When TiBr4 adsorbed on methylated a-SiO2 (SiOCH model) with 2.8 Si-CH3 and 1.4 OH per nm² (1.45 nm² surface unit cell) is calculated with transition-state theory on optB88-vdW//r2SCAN+rVV10 (remark: not checked against measurements; one patch of a glass that a learned potential made; the slab may have a lower form), the Arrhenius activation energy for molecular desorption (250 °C) is 0.54 eV, the 150 °C rate constant for desorption as the intact molecule, as log10(k/s⁻¹) is 11.1 and the 250 °C rate constant for desorption as the intact molecule, as log10(k/s⁻¹) is 12.3.
We ran transition-state theory on r2SCAN+rVV10 on tetrakis(dimethylamido)hafnium adsorbed on a full inhibitor layer of 1,2,4-triazole (bound by triazole → C2H2N3* + ½ H2; 5.4 per nm²), less one molecule per cell, on clean (111) surface of copper (1.48 nm² surface unit cell) (remark: not checked against measurements; a better pose may have been missed; the inhibitors move aside, over an unknown barrier; with estimated vibrations) and found that its Arrhenius activation energy for molecular desorption (250 °C) is 1.47 eV, its log10 of the prefactor of molecular desorption in s⁻¹ at 250 °C is 22.3, its 150 °C rate constant for desorption as the intact molecule, as log10(k/s⁻¹) is 4.8, its 250 °C rate constant for desorption as the intact molecule, as log10(k/s⁻¹) is 8.2 and its 350 °C rate constant for desorption as the intact molecule, as log10(k/s⁻¹) is 10.4.
We ran transition-state theory on optB88-vdW//r2SCAN+rVV10 on bis(cyclopentadienyl)ruthenium adsorbed on a full inhibitor layer of butanal (bound by butanal → C4H7O* + ½ H2; 5.6 per nm²) on clean (100)-oriented TiN surface (1.78 nm² surface unit cell) (remark: not checked against measurements; with estimated vibrations) and found that its Arrhenius activation energy for molecular desorption (250 °C) is 0.66 eV, its 150 °C rate constant for desorption as the intact molecule, as log10(k/s⁻¹) is 8.4, its 250 °C rate constant for desorption as the intact molecule, as log10(k/s⁻¹) is 9.9 and its 350 °C rate constant for desorption as the intact molecule, as log10(k/s⁻¹) is 10.9.
When HfCl4 adsorbed on model ruthenium native oxide, disordered RuO2 on Ru(0001), OH density 3.8 per nm² (1.57 nm² surface unit cell) is calculated with transition-state theory on rev-vdW-DF2//r2SCAN+rVV10 (remark: not checked against measurements; includes a change of the surface's moments; its electronic state is in doubt; one patch of a glass that a learned potential made), the Arrhenius activation energy for molecular desorption (250 °C) is 1.53 eV, the 150 °C rate constant for desorption as the intact molecule, as log10(k/s⁻¹) is -0.8, the 250 °C rate constant for desorption as the intact molecule, as log10(k/s⁻¹) is 2.7, the 350 °C rate constant for desorption as the intact molecule, as log10(k/s⁻¹) is 5.0 and the 450 °C rate constant for desorption as the intact molecule, as log10(k/s⁻¹) is 6.7.
We ran transition-state theory on rev-vdW-DF2//r2SCAN+rVV10 on MoCl5 adsorbed on a full inhibitor layer of benzotriazole (bound by benzotriazole + OH* → C6H4N3* + H2O; 3.6 per nm²), less one molecule per cell, on amorphous Al2O3 with 7.2 OH per nm² (1.11 nm² cell) (remark: not checked against measurements; one patch of a glass that a learned potential made; the slab has a lower form; with estimated vibrations) and found that its Arrhenius activation energy for molecular desorption (400 °C) is 1.29 eV, its 250 °C rate constant for desorption as the intact molecule, as log10(k/s⁻¹) is 6.4, its 400 °C rate constant for desorption as the intact molecule, as log10(k/s⁻¹) is 9.2 and its 550 °C rate constant for desorption as the intact molecule, as log10(k/s⁻¹) is 10.9.
When MoOCl4 adsorbed on a full inhibitor layer of 3-hexyne (bound by hexyne → C6H9* + ½ H2; 3.4 per nm²) on clean (110) surface of tungsten (1.48 nm² surface unit cell) is calculated with transition-state theory on optB88-vdW//r2SCAN+rVV10 (remark: not checked against measurements; each molecule is taken to wait as the bound ion; the adsorbed precursor is ionized, so this holds only at about one per cell; with estimated vibrations), the Arrhenius activation energy for molecular desorption (400 °C) is 1.50 eV, the 250 °C rate constant for desorption as the intact molecule, as log10(k/s⁻¹) is 2.1, the 400 °C rate constant for desorption as the intact molecule, as log10(k/s⁻¹) is 5.3 and the 550 °C rate constant for desorption as the intact molecule, as log10(k/s⁻¹) is 7.4.
We ran transition-state theory on ωB97M-V//r2SCAN+rVV10 on trichloro(cyclopentadienyl)hafnium adsorbed on a full inhibitor layer of (dimethylamino)trimethylsilane (bound by SiMe3(NMe2) + H* → SiC3H9* + C2H7N; 2.5 per nm²) on amorphous HfO2 with 6.7 OH/nm² (1.19 nm² surface unit cell) (remark: not checked against measurements; one patch of a glass that a learned potential made; with estimated vibrations) and found that its Arrhenius activation energy for molecular desorption (250 °C) is 0.76 eV, its 150 °C rate constant for desorption as the intact molecule, as log10(k/s⁻¹) is 8.6, its 250 °C rate constant for desorption as the intact molecule, as log10(k/s⁻¹) is 10.4 and its 350 °C rate constant for desorption as the intact molecule, as log10(k/s⁻¹) is 11.6.
When MoCl5 adsorbed on bare Mo(110) (1.12 nm² cell) is calculated with transition-state theory on r2SCAN+rVV10 (remark: a lower, reacted state exists), the Arrhenius activation energy for molecular desorption (250 °C) is 6.68 eV, the log10 of the prefactor of molecular desorption in s⁻¹ at 250 °C is 17.7, the 150 °C rate constant for desorption as the intact molecule, as log10(k/s⁻¹) is -61.8, the 250 °C rate constant for desorption as the intact molecule, as log10(k/s⁻¹) is -46.6, the 350 °C rate constant for desorption as the intact molecule, as log10(k/s⁻¹) is -36.3 and the 450 °C rate constant for desorption as the intact molecule, as log10(k/s⁻¹) is -28.9.